According to optB86b-vdW on r2SCAN geometries, an aluminum-for-nitrogen substitution (Al_N) in tungsten mononitride (WN) (Pm-3m) (remark: not checked against measurements) has a solution energy (against bulk Al and N2) of 1.34 eV.